Computed values

crystal; system; theory; remark; isotropic ¹¹⁵In hyperfine coupling [MHz]; principal ¹¹⁵In hyperfine value (smallest in size) [MHz]; principal ¹¹⁵In hyperfine value (middle in size) [MHz]; principal ¹¹⁵In hyperfine value (largest in size) [MHz]
amorphous In-Ga-Zn oxide (In:Ga:Zn = 1:2:1); "In atom (neighbours O at 2.07, 2.07, 2.13, 2.22, 2.40 and 2.47 Å; nearest metal Ga at 3.11 Å; 4.64 Å from the defect) at an O vacancy (charge +1; the missing O was bonded to 1 In and 2 Ga; nearest metals Ga at 1.6 Å, Ga at 2.8 Å, In at 2.8 Å, In at 2.9 Å and Zn at 3.2 Å)"; HSE06 on r2SCAN geometries; "not checked against measurements; a learned potential made the glass; this method's Ga and In couplings were 30 to 70% too small in two measured radicals; the isotropic part lacks core polarization; this form is never the stable one in HSE06"; 137; 136; 136; 139
low-density a-InGaZnO4 (ρ = 5.53 g/cm³); "In atom (neighbours O at 2.06, 2.07, 2.13, 2.20 and 2.40 Å; nearest metal Ga at 3.14 Å; 5.38 Å from the defect) at an O vacancy holding one H (charge 0; as H on metal; the missing O was bonded to 1 In, 1 Ga and 2 Zn; nearest metals Ga at 1.9 Å, Zn at 2.0 Å, In at 2.2 Å, Zn at 2.7 Å and Ga at 3.5 Å)"; LAK on r2SCAN geometries; "not checked against measurements; a learned potential made the glass; it may ionize in a larger cell; the isotropic part lacks core polarization; this form is never the stable one in HSE06"; 137; 136; 136; 141
a-InZnO (In:Zn = 2:1); "In atom (neighbours O at 2.07, 2.10 and 2.14 Å; nearest metal Zn at 2.90 Å; 1.77 Å from the defect) with the most spin in its sphere at an O vacancy (charge +1; the missing O was bonded to 2 In and 2 Zn; nearest metals In at 1.8 Å, Zn at 2.3 Å, Zn at 2.6 Å, In at 2.6 Å and Zn at 3.3 Å)"; LAK on r2SCAN geometries; "not checked against measurements; a learned potential made the glass; it may ionize in a larger cell; the isotropic part lacks core polarization; this form is never the stable one in HSE06"; 4408; 4315; 4316; 4595
amorphous multicomponent oxide with In, Ga and Zn cations in a mole ratio of 2:1:1; "In atom (neighbours O at 2.06, 2.09, 2.13, 2.23 and 2.26 Å; nearest metal Ga at 3.04 Å; 2.41 Å from the defect) at an O vacancy (charge +1; the missing O was bonded to 3 In and 1 Zn; nearest metals In at 1.9 Å, Zn at 2.2 Å, In at 2.3 Å, In at 2.4 Å and Ga at 3.3 Å)"; HSE06 on r2SCAN geometries; "not checked against measurements; a learned potential made the glass; this method's Ga and In couplings were 30 to 70% too small in two measured radicals; the isotropic part lacks core polarization; this form is never the stable one in HSE06"; 563; 533; 536; 620
amorphous multicomponent oxide with In, Ga and Zn cations in a mole ratio of 3:1:2; "In atom (neighbours O at 2.08, 2.10, 2.13, 2.21, 2.35 and 2.56 Å; nearest metal Zn at 3.08 Å; 3.9 Å from the defect) at interstitial H (charge 0; as H on metal; nearest metals Zn at 1.7 Å, Zn at 1.9 Å, Zn at 2.7 Å, In at 3.0 Å and Zn at 3.1 Å)"; DFT (r2SCAN); "a learned potential made the glass; the structure isn't a minimum in HSE06; this method's Ga and In couplings were 30 to 70% too small in two measured radicals; the isotropic part lacks core polarization; this form is never the stable one in HSE06"; 76.4; 71.0; 71.6; 86.5
amorphous In-Ga-Zn oxide (In:Ga:Zn = 1:3:6); "In atom (neighbours O at 2.11, 2.13, 2.14, 2.15 and 2.24 Å; nearest metal Zn at 3.23 Å; 5.23 Å from the defect) at an O vacancy (charge +1; the missing O was bonded to 2 Ga and 2 Zn; nearest metals Ga at 1.9 Å, Zn at 2.4 Å, Zn at 2.4 Å, Ga at 2.7 Å and Ga at 3.5 Å)"; DFT (r2SCAN); "not checked against measurements; a learned potential made the glass; this method's Ga and In couplings were 30 to 70% too small in two measured radicals; the isotropic part lacks core polarization; this form is never the stable one in HSE06"; 24.7; 23.9; 24.1; 26.2
a-InGaO (In:Ga = 1:1); "In atom (neighbours O at 2.04, 2.05, 2.10 and 2.28 Å; nearest metal Ga at 3.07 Å; 2.33 Å from the defect) at an O vacancy holding one H (charge 0; as H on metal; the missing O was bonded to 3 In and 1 Ga; nearest metals In at 1.6 Å, Ga at 2.2 Å, In at 2.3 Å, In at 3.3 Å and Ga at 3.6 Å)"; HSE06 on r2SCAN geometries; "not checked against measurements; a learned potential made the glass; this method's Ga and In couplings were 30 to 70% too small in two measured radicals; the isotropic part lacks core polarization; this form is never the stable one in HSE06"; 774; 723; 727; 872
amorphous In-Zn oxide (In:Zn = 1:3); "In atom (neighbours O at 2.07, 2.10, 2.21, 2.21 and 2.27 Å; nearest metal Zn at 3.37 Å; 4.42 Å from the defect) at an O vacancy (charge +1; the missing O was bonded to 2 In and 2 Zn; nearest metals In at 1.8 Å, In at 2.3 Å, Zn at 2.5 Å, Zn at 2.9 Å and Zn at 2.9 Å)"; HSE06 on r2SCAN geometries; "not checked against measurements; a learned potential made the glass; it may ionize in a larger cell; this method's Ga and In couplings were 30 to 70% too small in two measured radicals; the isotropic part lacks core polarization; this form is never the stable one in HSE06"; 72.2; 71.5; 71.8; 73.1
amorphous multicomponent oxide with In, Ga and Zn cations in a mole ratio of 4:2:3; "In atom (neighbours O at 2.05, 2.08, 2.11, 2.20 and 2.22 Å; H at 2.18 Å; nearest metal Ga at 3.23 Å; 2.18 Å from the defect) at interstitial H (charge 0; as H on metal; nearest metals In at 2.0 Å, In at 2.2 Å, Ga at 2.3 Å, In at 2.5 Å and In at 3.3 Å)"; DFT (r2SCAN); "a learned potential made the glass; this method's Ga and In couplings were 30 to 70% too small in two measured radicals; the isotropic part lacks core polarization; this form is never the stable one in HSE06"; -162; -159; -161; -168
amorphous multicomponent oxide with In, Ga and Zn cations in a mole ratio of 1:1:2; "In atom (neighbours O at 2.08, 2.12, 2.12, 2.15 and 2.53 Å; nearest metal Ga at 3.07 Å; 4.18 Å from the defect) at an O vacancy (charge +1; the missing O was bonded to 1 In, 1 Ga and 2 Zn; nearest metals Zn at 1.9 Å, Zn at 1.9 Å, In at 2.2 Å, Ga at 2.9 Å and Ga at 3.6 Å)"; HSE06 on r2SCAN geometries; "not checked against measurements; a learned potential made the glass; it may ionize in a larger cell; this method's Ga and In couplings were 30 to 70% too small in two measured radicals; the isotropic part lacks core polarization; this form is never the stable one in HSE06"; 88.0; 87.0; 87.0; 89.0
amorphous multicomponent oxide with In, Ga and Zn cations in a mole ratio of 10:1:1; "In atom (neighbours O at 2.06, 2.12, 2.17, 2.20, 2.35 and 2.43 Å; nearest metal In at 3.25 Å; 5.93 Å from the defect) at an O vacancy holding one H (charge 0; as H on metal; the missing O was bonded to 4 In; nearest metals In at 1.9 Å, In at 2.3 Å, Zn at 2.6 Å, In at 2.8 Å and In at 2.9 Å)"; LAK on r2SCAN geometries; "not checked against measurements; a learned potential made the glass; it may ionize in a larger cell; the isotropic part lacks core polarization; this form is never the stable one in HSE06"; 92.0; 89.0; 89.0; 98.0
a-InGaO (In:Ga = 1:5); "In atom (neighbours O at 2.10, 2.14, 2.16, 2.16, 2.17 and 2.34 Å; nearest metal Ga at 2.95 Å; 4.62 Å from the defect) at an O vacancy (charge +1; the missing O was bonded to 3 Ga; nearest metals Ga at 1.5 Å, Ga at 2.4 Å, Ga at 2.7 Å, Ga at 2.8 Å and Ga at 3.1 Å)"; LAK on r2SCAN geometries; "not checked against measurements; a learned potential made the glass; it may ionize in a larger cell; the isotropic part lacks core polarization; this form is never the stable one in HSE06"; 295; 289; 290; 305
amorphous multicomponent oxide with In, Ga and Zn cations in a mole ratio of 3:1:1; "In atom (neighbours O at 2.13, 2.13, 2.16, 2.22, 2.23 and 2.28 Å; nearest metal Zn at 3.03 Å; 5.09 Å from the defect) at an O vacancy (charge +1; the missing O was bonded to 4 In; nearest metals In at 1.9 Å, In at 2.1 Å, In at 2.3 Å, In at 2.8 Å and Zn at 3.8 Å)"; HSE06 on r2SCAN geometries; "not checked against measurements; a learned potential made the glass; the structure isn't a minimum in HSE06; this method's Ga and In couplings were 30 to 70% too small in two measured radicals; the isotropic part lacks core polarization; this form is never the stable one in HSE06"; 63.0; 60.4; 60.4; 68.3
amorphous multicomponent oxide with In, Ga and Zn cations in a mole ratio of 1:1:4; "In atom (neighbours O at 2.11, 2.18, 2.21, 2.21, 2.22 and 2.53 Å; nearest metal Zn at 2.91 Å; 3.64 Å from the defect) at an O vacancy holding one H (charge 0; as H on metal; the missing O was bonded to 2 In and 2 Zn; nearest metals In at 1.9 Å, In at 2.2 Å, Zn at 2.3 Å, Zn at 2.5 Å and In at 3.5 Å)"; DFT (r2SCAN); "not checked against measurements; a learned potential made the glass; it may ionize in a larger cell; this method's Ga and In couplings were 30 to 70% too small in two measured radicals; the isotropic part lacks core polarization; this form is never the stable one in HSE06"; 43.3; 41.9; 42.4; 45.7
amorphous multicomponent oxide with In, Ga and Zn cations in a mole ratio of 2:3:1; "In atom (neighbours O at 2.08, 2.09, 2.16 and 2.22 Å; nearest metal Ga at 2.95 Å; 2.04 Å from the defect) with the most spin in its sphere at an O vacancy (charge +1; the missing O was bonded to 3 In; nearest metals In at 2.0 Å, In at 2.1 Å, In at 2.5 Å, Zn at 3.4 Å and Ga at 3.5 Å)"; LAK on r2SCAN geometries; "not checked against measurements; a learned potential made the glass; the isotropic part lacks core polarization; this form is never the stable one in HSE06"; 2592; 2523; 2525; 2729
amorphous In-Zn oxide (In:Zn = 1:1); "In atom (neighbours O at 2.07, 2.11, 2.16, 2.16 and 2.25 Å; nearest metal Zn at 2.91 Å; 5.29 Å from the defect) at an O vacancy (charge +1; the missing O was bonded to 2 In and 3 Zn; nearest metals Zn at 1.9 Å, In at 2.2 Å, Zn at 2.4 Å, Zn at 2.6 Å and In at 2.6 Å)"; HSE06 on r2SCAN geometries; "not checked against measurements; a learned potential made the glass; it may ionize in a larger cell; this method's Ga and In couplings were 30 to 70% too small in two measured radicals; the isotropic part lacks core polarization; this form is never the stable one in HSE06"; 95.0; 92.0; 92.0; 102